At the r2SCAN-D4/SMD//B3LYP-D4 with no outer waters and a literature proton hydration energy level, the aqueous equilibrium [Au(CH3N5)(OH)(H2O)2]²⁺ ⇌ [Au(CH3N5)(OH)2(H2O)]⁺ + H⁺ (ligand, in any protonation state: 5-aminotetrazolate) (remark: the same calculation in ωB97M-V/SMD missed its lab check; the method's mean absolute error on like measurements is 4.0 log units) shows an acid dissociation constant (pKa) at 25 °C of -9.1.

At the r2SCAN-D4/SMD//B3LYP-D4 with no outer waters and a literature proton hydration energy level, the aqueous equilibrium [Mn(C2H6O7P2)(H2O)4] ⇌ [Mn(C2H5O7P2)(H2O)4]⁻ + H⁺ (ligand, in any protonation state: 1-hydroxyethane-1,1-diphosphonate) (remark: the same calculation in ωB97M-V/SMD missed its lab check; the method's mean absolute error on like measurements is 4.0 log units) shows an acid dissociation constant (pKa) at 25 °C of 7.4.

According to r2SCAN-D4/SMD//B3LYP-D4 with 12 explicit outer waters, the reaction [Sr(HSO4)(H2O)7]⁺(aq) ⇌ [Sr(SO4)(H2O)7](aq) + H⁺(aq) (ligand, in any protonation state: sulfate) (remark: the same calculation in ωB97M-V/SMD missed its lab check; the method's mean absolute error on like measurements is 2.6 log units) has an acid dissociation constant (pKa) at 25 °C of 0.6.

According to PBE0-D3(BJ)/SMD//B3LYP-D4 with 12 explicit outer waters, the loss of H⁺ from [Cr(C2H4NO2)(H2O)4]²⁺ to form [Cr(C2H4NO2)(OH)(H2O)3]⁺ in aqueous solution (ligand, in any protonation state: glycinate) (remark: the same calculation in ωB97M-V/SMD missed its lab check; the method's mean absolute error on like measurements is 2.2 log units) has an acid dissociation constant (pKa) at 25 °C of 3.0.